First-principles data

monoclinic hafnium dioxide, Ir$_\text{Hf}$ defect, charge 0, spin 1/2, about C1 symmetry, nucleus: Hf with 7 O at 2.04 to 2.22 Å, 3.18 Å from the atom with the most spin by PBEsol on HSE06 geometries (remark: hardly checked against measurements for such a metal; the isotropic part lacks core polarization) => ¹⁷⁷Hf Fermi contact hyperfine interaction 22.4 MHz, ¹⁷⁷Hf anisotropic hyperfine parameter b (A∥ = a + 2b) 1.31 MHz
ordered Hf$_{0.5}$Zr$_{0.5}$O$_{2}$ (Pc), (Y$_\text{Hf}$–F$_\text{O}$) defect complex, polar orthorhombic phase, Hf and Zr in alternate (001) planes, charge +1, spin 1/2, on the O site with 2 Hf and 1 Zr at a mean 2.11 Å, about C1 symmetry, nucleus: Hf with 7 O at 2.00 to 2.25 Å, 3.13 Å from the atom with the most spin by DD-PBE0 on HSE06 geometries (remark: a lower, rearranged state exists; the isotropic part lacks core polarization) => ¹⁷⁷Hf Fermi contact hyperfine interaction -5.72 MHz, ¹⁷⁷Hf anisotropic hyperfine parameter b (A∥ = a + 2b) 0.19 MHz